DFT results

formula	space group	system	theory	wavenumber of the lowest-lying optical phonon at the Brillouin zone centre (negative if imaginary) [cm⁻¹]
tetragonal Zr3Sc3Ru2Pd4	I4/mmm	-	DFT-PBEsol	72.39
cubic Pd2Si	Fm-3m	-	MACE-MPA-0 (machine-learned potential)	174.3
orthorhombic Ti2ZrMoC4	Pmmm	-	PET-OMat-S (machine-learned potential)	129.3
tetragonal SrCa2AuN	P4/mmm	-	PET-OMAD-S (machine-learned potential)	31.27
KNaCu2Se2	P-3m1	-	DFT-PBEsol	46.62
hexagonal MgTi5	P-6m2	-	EAM (force field)	53.84
EuGe2-type BaSi2	-	-	DFT-r2SCAN	138.5
orthorhombic Al4NPAs2	Amm2	at the lattice parameters of Ga4NPAs2	PET-MAD-S 1.6 (machine-learned potential)	92.62